Task: estimate the PBEsol on rescaled r2SCAN geometries (VASP) result for Ga_C at the (111) intrinsic stacking fault in C (carbon) in Fd3̄m (q = 0, with its own carrier (heavy-doping limit), referenced to the same site in the bulk) (remark: not checked against measurements).
Answer: site energy at 0.3 Å from the fault center (hexagonal stacking) -0.636 eV and site energy at 1.8 Å from the fault center (hexagonal stacking) -0.306 eV

Task: estimate the r2SCAN (VASP) result for Pt solute atom at an Ag lattice site, coherent TB on (111), in Ag (elemental silver) in Fm3̄m (vs. its position in the bulk host) (remark: not checked against measurements).
Answer: site energy at 0.0 Å from the fault center (hexagonal stacking) 0.017 eV, site energy at 2.4 Å from the fault center (cubic stacking) 0.010 eV and site energy at 4.8 Å from the fault center (cubic stacking) 0.000 eV